Calculated properties

Calculations on the reaction PH3(g) → PH2* + H* (dissociative adsorption) at the two atoms of one dimer (bare Si and bare Si) on clean Si(001)-2×1 having a lone carbon atom in the subsurface position just under the site (2.36 nm² cell) with transition-state theory on RPBE//r2SCAN+rVV10 (remark: r2SCAN+rVV10 missed its lab check on barriers) yield a base-10 logarithm of the per-site rate (s⁻¹, per free site) of barrier crossing from the gas at 1 Torr and 400 °C of 1.7, a base-10 logarithm of the per-site rate (s⁻¹, per free site) of barrier crossing from the gas at 1 Torr and 600 °C of 1.8, a base-10 logarithm of the per-site rate (s⁻¹, per free site) of barrier crossing from the gas at 1 Torr and 800 °C of 2.0 and a base-10 logarithm of the per-site rate (s⁻¹, per free site) of barrier crossing from the gas at 1 Torr and 1000 °C of 2.1.
With r2SCAN+rVV10, we obtain for the etch step (*Si)SiH(OH)2 + HCl(g) → *SiH + SiHCl(OH)2(g) (HCl breaking the last Si-Si back bond) on Si(111) with a single hydrogen atom chemisorbed on each first-layer silicon atom (1.15 nm² cell) (remark: its k-points omit Γ, so the gap may be too wide) a vacuum-aligned HOMO level of the starting slab of -4.89 eV, a slab LUMO energy vs. vacuum before the reaction step of -3.46 eV and a slab HOMO energy vs. vacuum after reaction, with any gas-phase product removed of -5.05 eV.
Calculations on the gas-phase insertion TiF4 + SiCl2 → Ti(SiCl2F)F3 with ωB97M-V//ωB97X-D3(BJ) (remark: this method missed its lab check on activation energies; a lower saddle may exist) yield an activation enthalpy at 298 K relative to the separated reactants on the singlet surface of 5.0 kJ mol⁻¹.
Calculations on Cu2CaGe2 [I4/mmm] ((111) top surface, current along [1-10], single crystal with fully diffuse surfaces) with r2SCAN + a Boltzmann size-effect model (remark: not checked against measurements; its bulk resistivity comes from a calculation that missed its lab check) yield a film resistivity ρ at t = 5 nm, T = 295 K of 25.3 μΩ-cm, a film resistivity ρ at t = 10 nm, T = 295 K of 18.6 μΩ-cm and a film resistivity ρ at t = 20 nm, T = 295 K of 15.1 μΩ-cm.
Calculations on the aqueous oxidation of the Si-As bond of Si(OH)3-AsH2 (a cluster model of arsenic-doped silicon) by HO2⁻ (3 further explicit waters, etchant at 1 mol/L, multistep oxidation) with r2SCAN-D4/SMD//B3LYP-D4 (remark: this method missed its lab check) yield a free energy of the pre-reaction complex with respect to the isolated reactants at 25 °C of -21.9 kJ mol⁻¹, a G(TS1) − G(separated reactants) for Si–O formation at 25 °C of 15.0 kJ mol⁻¹, a Gibbs free energy change for forming the intermediate adduct from the separated reactants at 25 °C of -0.2 kJ mol⁻¹, a relative Gibbs energy of TS2 at 25 °C (forming As–O, breaking Si–As and O–O, transferring H, separated reactants = 0) of -12.2 kJ mol⁻¹ and a Gibbs free energy change from the separated reactants to the product complex at 25 °C of -393.4 kJ mol⁻¹.
With r2SCAN+rVV10//rev-vdW-DF2, we obtain for solid Ti(C12H20N)(C7H7) (C12H20N has SMILES CC(C)(C)c1ccc(C(C)(C)C)[n-]1, C7H7 has SMILES C1=CC=C[CH-]C=C1) (molecular crystal, space group P21/c, 4 formula units per primitive cell, hypothetical packing copied from the Zr analogue) (remark: the same calculation in rev-vdW-DF2 missed its lab check on differences between like compounds) an electronic energy change on sublimation (no vibrational terms) of 123.9 kJ mol⁻¹ and a subl. enthalpy (298 K, ΔE_static − 2RT approximation) of 119.0 kJ mol⁻¹.
With ωB97X-D3(BJ), we obtain for the gas-phase protolysis Al(CH3)2Cl + HCl → Al(CH3)Cl2 + CH4 an entropy change of the reaction at 298 K and 1 bar of -13.3 J/(mol K) and a ΔZPE of reaction of 11.2 kJ mol⁻¹.
With HSE06-D3//r2SCAN+rVV10, we obtain for MgCp2 adsorbed on fluorinated β-Ga2O3(010), with 2.9 terminal F and 8.7 bridging F per nm² (coverage 0.73 per nm², intact) (remark: not checked against measurements; partly dissociated, with a bond stretched by over 18%; the surface is metastable, as it has a lower form; a bond of the surface opens) an E_slab+ads − E_slab − E_ads,free of -3.32 eV.
With HSE06-D3(BJ)//r2SCAN+rVV10, we obtain for the reaction TiCl4 → TiCl3* + Cl* on amorphous HfO2 with 6.7 OH/nm² (1.19 nm² cell) (remark: r2SCAN+rVV10 missed its lab check on barriers; a lower path may exist; a proton moves first, over the path's highest saddle; includes a surface proton's move; one patch of a glass that a learned potential made; other bonds change too; the adsorbed molecule has a nearly broken bond) a barrier height measured from the adsorbed state of 0.57 eV.
With PBE0-D3(BJ)//ωB97X-D3(BJ), we obtain for the dissociation of gaseous GeF(NH2)3 into GeF(NH2)2 and NH2 (remark: not checked against measurements) a bond dissociation energy at 0 K of 3.66 eV.
Calculations on the dissociation of adsorbed CHC(CF3)O into adsorbed CC(CF3)O and H on Ir(111) with rev-vdW-DF2 (remark: this method missed its lab check) yield a forward activation barrier from the adsorbed reactant of 0.60 eV.
With r2SCAN+rVV10, we obtain for the reaction O(surface) + F2(g) → 2 F(surface) + 1/2 O2(g) on initially bare amorphous InGaZnO4, after replacing 0.9 O per nm² by 2 F each (1.16 nm² cell) (remark: not checked against measurements; one patch of a glass that a learned potential made) an avg. reaction energy, zero to current coverage of -5.33 eV.
Calculations on MoCl5 adsorbed on a full inhibitor layer of imidazole (bound by imidazole → C3H3N2* + ½ H2; 5.9 per nm²), less one molecule per cell, on clean Mo(110) surface (1.54 nm² cell) with optB88-vdW//r2SCAN+rVV10 (remark: not checked against measurements; the adsorbed precursor is ionized, so this holds only at about one per cell) yield a molecular adsorption energy (negative if bound) of -3.79 eV.
Calculations on As_i in ZnSe (in the growth that favours it most, with chemical potentials relative to the elements of 0 eV for As) with r2SCAN with HSE06 band edges (remark: a lower state may be missing; not checked against measurements) yield a ΔEf(q = +2) with the Fermi energy at the VBM of 1.97 eV, a ΔEf(q = +1) with the Fermi energy at the VBM of 2.31 eV, a ΔEf(q = 0) with the Fermi energy at the VBM of 3.75 eV, a ΔEf(q = -1) with the Fermi energy at the VBM of 5.38 eV and a midgap formation energy of 3.52 eV.
With rev-vdW-DF2, we obtain for Ru(PhEt)(chd) adsorbed on Ru(10-15) (PhEt: ethylbenzene, chd: 1,3-cyclohexadiene) (remark: a bond is so stretched that an adsorbate may be little more than its pieces; some starts fell apart, so it may be short-lived) a shortest Ru(adsorbate)–Ru(surface) bond length of 2.54 Å, a d(C_ads–Ru_surf), shortest of 2.14 Å, a maximum C-C bond length within the adsorbate of 1.54 Å, an intra-adsorbate Ru–H bond length of 1.99 Å and an intra-adsorbate Ru–C bond length of 2.14 Å.
Calculations on an O atom (bonded to 2 In and 1 Ga; 3.02 Å from the defect) at an O vacancy holding one H (charge +1; as H on metal; the missing O was bonded to 2 In and 2 Zn; nearest metals Zn at 1.8 Å, In at 2.1 Å, In at 2.5 Å, Zn at 2.6 Å and In at 3.1 Å) in amorphous indium gallium zinc oxide with an atomic ratio of In:Ga:Zn = 3:1:2 with r²SCAN (remark: such values missed their lab check; a learned potential made the glass) yield a C_Q (e²qQ/h) of ¹⁷O of 4.56 MHz and an electric field gradient asymmetry parameter of 0.29.